formula	case	theory	remark	thermodynamic transition level ε(+4/+3) relative to the valence band maximum of amorphous InGa$_3$Zn$_2$O$_8$ [eV]
W_Ga + H near the interface of amorphous Al$_2$O$_3$ on amorphous InGa$_3$Zn$_2$O$_8$	0.6 Å into the a-InGa$_3$Zn$_2$O$_8$ from interface 1	TASK	one site in one model; one charge is only metastable; the passivant doesn't stay bonded at the defect; includes a wider rearrangement of the stack; an unsure charge correction; the same calculation in HSE06 missed its lab check	4.50